DFT results

1. reaction Rh(CH2CHCHCH2)(Cp)* → Rh(CH2CHCHCH2)* + (Cp)* on Rh(111) precovered with 7.6 CO per nm², lateral cell area: 1.57 nm²: r2SCAN+rVV10//rev-vdW-DF2 (remark: the same calculation in rev-vdW-DF2 missed its lab check on clean surfaces' barriers; the slab's lower magnetic state isn't used) ETS − E(gas-phase reactant) -3.02 eV, change in transition-state energy from the clean surface, with both energies relative to the gas 0.26 eV